First-principles data

formula  space group  case  theory  remark  result
initially bare Mo(110), then modified (added H: 14.3 per nm²)  -  recoil ejection of Mo from the surface, kick along the outward normal to the Mo atom, which has 10 Mo-Mo and 3 Mo-H bonds to the surface and lies 1.08 Å below the highest atom, 0.84 nm² cell at 0 K, one trajectory after a recoil of 8.582 eV  r2SCAN molecular dynamics  -  elevation of Mo relative to its starting height at an elapsed time of 13.97 fs 0.56 Å; elevation of Mo relative to its starting height at an elapsed time of 27.17 fs 1.05 Å; elevation of Mo relative to its starting height at an elapsed time of 42.57 fs 1.56 Å; elevation of Mo relative to its starting height at an elapsed time of 57.97 fs 2.01 Å; elevation of Mo relative to its starting height at an elapsed time of 77.77 fs 2.51 Å; elevation of Mo relative to its starting height at an elapsed time of 104.17 fs 3.03 Å
wurtzite GaN  P63mc  Mg on Ga's site, charge -1, C3v symmetry, local vibrational mode: the 2nd highest of 2, in a phonon gap  HSE06 at r2SCAN's lattice  its lab check passed, but had no case like this  wave number within the harmonic approximation 366 1/cm
the second transition state in the aqueous oxidation of the Si-Ge bond of Si(GeH3)(OH)2-GeH3 (a cluster model of SiGe) by H2O2  -  6 further explicit waters, etchant at 1 mol/L, multistep oxidation; at this point: Ge-O forms, Si-Ge breaks, O-O breaks and 2 H transfers  B3LYP-D4/C-PCM  -  Si–Ge distance to the leaving group 2.509 Å; magnitude of the unstable-mode frequency 449 1/cm
(0001)-oriented β-Si$_{3}$N$_{4}$ covered by NH$_{2}$ and NH species at respective areal densities of 6.0 and 6.0 per nm²  -  etch step (*N)2(*NH)SiCl + HF(g) + H2O(g) → (*N)2SiClF···*NH2 + H2O(g) (HF adding across the Si-N back bond (to *NH), with H2O as the proton's relay), cell area 1.50 nm²  transition-state theory on HSE06-D3(BJ)//r2SCAN+rVV10  r2SCAN+rVV10 missed its lab check on barriers  log10 of the forward rate constant (s⁻¹) at 25 °C, starting from the adsorbed reactant -15.0; log10 of the forward rate constant (s⁻¹) at 250 °C, starting from the adsorbed reactant -3.2; log10 of the forward rate constant (s⁻¹) at 600 °C, starting from the adsorbed reactant 3.0
clean p(2×2)-reconstructed Si(100) surface with asymmetric dimers  -  band of the antisymmetric Si-C stretch of CH3 bonded to Si (mixed with the rock of CH3 bonded to Si; 2 modes per cell) at the reacting site after the step SiMe3(NMe2) → SiMe3* + NMe2*, 1.2 nm² surface cell  rev-vdW-DF2  not checked against measurements; the product may have lower forms  infrared intensity per cell for polarization perpendicular to the surface 0.4 km/mol
hexagonal lanthanum(III) oxide  P-3m1, trigonal  $\mathrm{Y_{La}}$–$\mathrm{H_{i}}$, charge 0, spin 1/2, about Cs symmetry, nucleus: O with 4 La at 2.36 to 2.43 Å and 1 H at 2.46 Å, 2.46 Å from the atom with the most spin, mean of 2 alike  HSE06  this charge is never the stable one  PAW-sphere p spin population of the atom 0.054 electrons
amorphous In-Ga mixed oxide with a molar In-to-Ga ratio of 2:1  -  Ga atom (bonded to 4 O; 2.40 Å from the defect) at interstitial H (charge -1; as H on metal; nearest metals In at 1.8 Å, In at 2.0 Å, Ga at 2.4 Å, Ga at 3.3 Å and Ga at 3.6 Å)  r2SCAN  not checked against measurements; a learned potential made the glass; usually not the lowest form at this charge; without the cell's charged background, about 0.2 eV higher per unit of positive charge; with the core hole its sign may differ  Ga 1s BE shift (initial state only) vs. mean Ga BE of the defect-free film 0.11 eV; change in the atom's initial-state Ga 1s binding energy on introducing the defect -0.17 eV
o-hafnium dioxide  Pca2$_{1}$, orthorhombic  $\mathrm{Y_{Hf}}$ defect, charge 0, spin 1/2, about C1 symmetry, nucleus: Hf with 7 O at 2.09 to 2.21 Å, 2.13 Å from the atom with the most spin  r2SCAN on HSE06 geometries  a lower, rearranged state exists; the defect's images may have set the spin's place; the electron may be partly the host's own; the isotropic part lacks core polarization  isotropic hyperfine coupling constant of ¹⁷⁷Hf -16.2 MHz; dipolar ¹⁷⁷Hf hyperfine coupling constant T (A∥ = a$_{iso}$ + 2T) -0.48 MHz
adsorbed nitrogen atom on a ruthenium (0001) surface already carrying 1.9 cyclopentadienyl ligands per square nanometer  -  supercell area of 1.59 nm²  RPBE//rev-vdW-DF2  the same calculation in rev-vdW-DF2 missed its lab check on clean surfaces; the clean surface's cell may differ in width  shift in adsorption energy vs. the clean surface (positive if weaker) 0.07 eV
the reaction SiHCH3* → CH3* + SiH* on Mo/Si-terminated tetragonal MoSi2(110)  -  -  optB88-vdW//rev-vdW-DF2  the same calculation in rev-vdW-DF2 missed its lab check  activation energy (E$_{a}$) relative to the adsorbed reactant state 1.00 eV
fourth transition state in the aqueous cleavage of the Si-O bond of Si(OH)3-OGa(OH)2(H2O) (a cluster model of a silicate of Ga) by HF with H3O⁺  -  3 further explicit waters, etchant at 1 mol/L, its parts already together, associative path; at this point: H transfer  ωB97M-V/SMD//B3LYP-D4  -  Wiberg bond index (WBI) for the Si-O bond to the departing group 0.57
gaseous GeS2  -  name: germanium disulfide  G0W0@ωB97X-D3(BJ)//ωB97X-D3(BJ)  -  vertical ionization energy from occupied level 1 (counted from the HOMO, degenerate levels as one) 10.1 eV; vertical ionization energy from occupied level 2 (counted from the HOMO, degenerate levels as one) 11.5 eV; vertical ionization energy from occupied level 3 (counted from the HOMO, degenerate levels as one) 12.6 eV; vertical ionization energy from occupied level 4 (counted from the HOMO, degenerate levels as one) 15.8 eV
the aqueous cleavage of the Si-O bond of Si(OSiH3)F2-OSiH3 (a cluster model of SiO2) by F⁻  -  4 further explicit waters, etchant at 1 mol/L, associative path  ωB97M-V/SMD//B3LYP-D4  this method missed its lab check  ΔG‡ at 25 °C (maximum rise in G from the reactants or any prior minimum) 49.8 kJ mol⁻¹; log₁₀(k$_{TST}$/s⁻¹) per bond (25 °C, [etchant] = 1 M) 4.1; per-bond log_10(k$_{TST}$/L mol⁻¹ s⁻¹) at 25 °C in the dilute limit 6.3
initially unpassivated ZrN(100) with sulfur adsorbed to an areal density of 4.8 atoms/nm²  -  0.84 nm² supercell  r2SCAN+rVV10  a rebuilt layer, which a real surface needn't reach; from a provisional projection  average ICOHP of the S-Zr bonds for added S coordinated to 2 Zr -4.55 eV; average covalent bond order ICOBI between S and Zr for newly added S bonded to 2 Zr 0.95
lone Ti atom on unsupported monolayer 1H-MoS$_{2}$ with one S vacancy on the upper face, under 2% in-plane biaxial tension  -  -  rev-vdW-DF2 on r2SCAN+rVV10 geometries  not checked against measurements; assumes that the spin changes freely  energy barrier for penetration through the sheet from above, measured from the landing site 3.73 eV; E$_{a}$ for penetration of the sheet from below, from the landing site 1.58 eV
monoclinic zirconium oxide  -  $\mathrm{Al_{Zr}}$–$\mathrm{V_{O}}$, charge +2, spin 1/2, on the O site with 3 Zr at a mean 2.09 Å, about C1 symmetry, nucleus: O with 1 Al at 1.86 Å and 1 Zr at 2.15 Å, with the most spin  r2SCAN on HSE06 geometries  in a test radical the isotropic part was over 25% off the all-electron value  ¹⁷O isotropic hyperfine coupling constant -96.4 MHz; ¹⁷O anisotropic hfi parameter (A∥ − a)/2 -117 MHz
an extra F atom in amorphous Al60Ti40  -  in one cell, at the highest saddle of the easiest endless path, with nearby atoms Al 1.84, Ti 2.12, Al 2.20 Å away, without zero-point energy  r2SCAN  not checked against measurements; for H in metallic glasses such barriers are mostly above the measured ones; a learned potential made the glass  E$_{a}$ for permeation from F$_{2}$(g) per atom -2.35 eV; diffusion activation energy E$_{D}$ 1.40 eV
SiO$_{2}$(101) (α-cristobalite, 4.9 single silanols/nm²)  -  reaction O-H* + Sn(iPr)(NMe2)3 → O-Sn(iPr)(NMe2)2* + HNMe2 (first ligand exchange), cell area 1.63 nm²  rev-vdW-DF2//r2SCAN+rVV10  r2SCAN+rVV10 missed its lab check on barriers; no saddle was found; other bonds change too; the barrier from the intact adsorbed state is unknown  overall activation energy (maximum energy increase from any state to any later state, including desorption) 0.57 eV
reaction 5 Sc(N(CH3)2)3(g) + 9/2 SiCl4(g) → Sc5Si3(s) + 11 CH3NCH2(g) + 3/2 SiCl2(g) + 4 HCN(g) + 4 CH4(g) + 15 HCl(g)  -  -  ωB97M(2) with measured sublimation enthalpies and rev-vdW-DF2's formation energy of the solid  the same calculation in ωB97M-V missed its lab check  change in enthalpy on reaction, ΔH, at 298 K 26.26 eV
epitaxial Al$_{0.25}$Ga$_{0.75}$N constrained to the in-plane lattice of its GaN(0001) substrate  -  N atom (bonded to 4 Ga at 1.91 to 1.99 Å; 2.3 Å from the defect's centre; 3.6 Å into the GaN from the interface at the N face (000-1) of GaN) at interstitial H (charge -1; 2.3 Å into the GaN from the interface at the N face (000-1) of GaN) in a stack  PBEsol ΔSCF on HSE06 geometries  atoms' shifts narrowly missed their lab check; one small model of the interface; the alloy is an ordered stand-in  N 1s binding energy shift referenced to the average in the interior of defect-free GaN -0.56 eV; initial-state contribution to the N 1s core-level shift relative to the mean line position inside defect-free GaN -0.52 eV; N 1s core-level shift due to final-state screening, measured from the interior average of the GaN with the defect absent -0.04 eV
corundum (aluminium oxide)  -  $\mathrm{Ga_{Al}}$–$\mathrm{Cu_{i}}$, charge +3, spin 1, about C1 symmetry, nucleus: O with 1 Cu at 1.90 Å, 3 Al at 1.90 to 2.11 Å and 1 Ga at 2.20 Å, 1.9 Å from the atom with the most spin  PBEsol on HSE06 geometries  -  ¹⁷O isotropic hyperfine coupling constant -14.4 MHz; ¹⁷O anisotropic hfi parameter (A∥ − a)/2 -15.0 MHz; e²qQ/h for ¹⁷O -3.56 MHz; atomic spin population (Voronoi partitioning) 0.170 electrons
amorphous InGaZnO4 with 6.9 OH per nm²  -  band of the W-O stretch of O bonded to Ga and W (mixed with the Ga-O stretch of O bonded to Ga and W; one mode per cell) at the reacting site before the step O-WF5* + H2O → O-WF4(OH)* + HF (earlier: WF6 binds at O-H and loses F as HF), 1.2 nm² cell  rev-vdW-DF2  one small patch, and a learned potential made the glass  bond length averaged over the stretching bonds 1.808 Å
gaseous Ni(CO)(CNMe)  -  name: carbonyl(methyl isocyanide)nickel  binary-encounter-Bethe (BEB) theory on G0W0 levels//ωB97X-D3(BJ)  not checked against measurements  ⟨σ$_{ion}$ v⟩ for Maxwellian electrons at kT_e = 2 eV 1.4e-15 m³/s; ⟨σ$_{ion}$ v⟩ for Maxwellian electrons at kT_e = 3 eV 6.4e-15 m³/s; ⟨σ$_{ion}$ v⟩ for Maxwellian electrons at kT_e = 5 eV 2.7e-14 m³/s; ⟨σ$_{ion}$ v⟩ for Maxwellian electrons at kT_e = 10 eV 1.1e-13 m³/s
post-reactive complex in the gas-phase reaction of InF$_{3}$ with HBr to give InBrF$_{2}$ and HF  -  singlet spin state  r2SCAN-D4//ωB97X-D3(BJ)  not checked against measurements  H − H(separated reactants) at 298 K -141.5 kJ mol⁻¹